First-principles data

| compound | space group | theory | formation energy [eV per atom] |
|---|---|---|---|
| Bi10Mo3O24 | C2 | DFT-HSE06 | -1.45 |
| Cu2HgSiTe3S | Cm | r²SCAN+rVV10 | -0.20 |